Computed values

r²SCAN predicts that In1 Pd2 Sr1 (space group P6_3/mmc) has a formation energy of -0.70 eV/atom. HISS predicts that WMoS2Te2 (space group P2/m) has a calculated band gap of 0.83 eV.